Simulation summary

Calculations on Zr3O2 (space group R-3c) with r2SCAN meta-GGA yield a net magnetic moment μ of 0.00 μB/atom.
Calculations on HoNbO3 (space group P21) with r2SCAN+U (remark: 4f moments left out) yield a net magnetic moment μ of 0.00 μB/atom.
Calculations on HgBe3F6 (space group Cm) with r2SCAN+rVV10 yield a net magnetic moment μ of 0.00 μB/atom.
With r2SCAN meta-GGA, we obtain for Al2Ti3Si2O13 (space group P31m) a net magnetic moment μ of 0.00 μB/atom.
With r2SCAN meta-GGA, we obtain for Fe3Co4Ga (space group Im-3m) a net magnetic moment μ of 1.86 μB/atom.
With r2SCAN+U, we obtain for LuMoO4 (space group C2/c) a net magnetic moment μ of 0.00 μB/atom.
Calculations on NiCo2Te4 (space group C2/m) with r2SCAN meta-GGA yield a net magnetic moment μ of 0.00 μB/atom.
With optB86b-vdW, we obtain for Sr2N (space group P-3m1) a net magnetic moment μ of 0.00 μB/atom.
With HSE06 hybrid DFT, we obtain for KBaBiUO7 (space group Ama2) a net magnetic moment μ of 0.00 μB/atom.
With r2SCAN+rVV10, we obtain for (NF3)(CF4) (space group Pc) a net magnetic moment μ of 0.00 μB/atom.
With r2SCAN meta-GGA, we obtain for LiMgMn2GeAs (space group Pmma) a net magnetic moment μ of 0.00 μB/atom.
With r2SCAN+rVV10, we obtain for Al3Se4 (space group P-3m1) a net magnetic moment μ of 0.00 μB/atom.
Calculations on ZnTi3N2 (space group P63/mmc) with r2SCAN meta-GGA yield a net magnetic moment μ of 0.00 μB/atom.
Calculations on ZrNbS4 (space group P-3m1) with r2SCAN+rVV10 (remark: the magnetic order is undecided) yield a net magnetic moment μ of 0.10 μB/atom.
With r2SCAN meta-GGA, we obtain for Mn2Ni8Ga3Al2Si (space group R-3m) (remark: the magnetic order is undecided) a net magnetic moment μ of 0.55 μB/atom.
With r2SCAN+rVV10, we obtain for Li6Nb2O7 (space group P-1) a net magnetic moment μ of 0.00 μB/atom.
Calculations on GaAlTiO5 (space group Amm2) with r2SCAN meta-GGA yield a net magnetic moment μ of 0.00 μB/atom.
Calculations on ThAl4C4 (space group P-3m1) with r2SCAN meta-GGA yield a net magnetic moment μ of 0.00 μB/atom.
With r2SCAN+rVV10, we obtain for Cs3VTe3S (space group Pnma) a net magnetic moment μ of 0.00 μB/atom.
With r2SCAN meta-GGA, we obtain for CdZn2Sb3 (space group P21/c) a net magnetic moment μ of 0.00 μB/atom.
Calculations on Si2C5 (space group Pna21) with DFT (PBEsol) yield a net magnetic moment μ of 0.00 μB/atom.
With HSE06+D3, we obtain for BeAl2SiS6 (space group Cmc21) a net magnetic moment μ of 0.00 μB/atom.
Calculations on Zn3BeSi4N8 (space group P21) with HSE06 hybrid DFT yield a net magnetic moment μ of 0.00 μB/atom.
With HSE06 hybrid DFT, we obtain for Na2LaAg(BO3)2 (space group P21/c) a net magnetic moment μ of 0.00 μB/atom.
With r2SCAN+rVV10, we obtain for Y2ZnGaGeAsO2 (space group R3m) a net magnetic moment μ of 0.00 μB/atom.
Calculations on pyr-FeF3 with r2SCAN+U yield a net magnetic moment μ of 0.00 μB/atom.
Calculations on CuAgP4 (space group Pc) with r2SCAN meta-GGA yield a net magnetic moment μ of 0.00 μB/atom.
Calculations on CaSnSe2 (space group I41/amd) with HSE06 hybrid DFT yield a net magnetic moment μ of 0.00 μB/atom.
Calculations on Ce2O2Se (space group Pnnm) with r2SCAN meta-GGA yield a net magnetic moment μ of 0.40 μB/atom.
With r2SCAN meta-GGA, we obtain for SiB4P3 (space group P-43m) a net magnetic moment μ of 0.00 μB/atom.
Calculations on NbMo2TcGa3Al17 (space group P312) with r2SCAN meta-GGA yield a net magnetic moment μ of 0.00 μB/atom.
Calculations on Cu2CdZnTe4 (space group Pmn21) with r2SCAN meta-GGA yield a net magnetic moment μ of 0.00 μB/atom.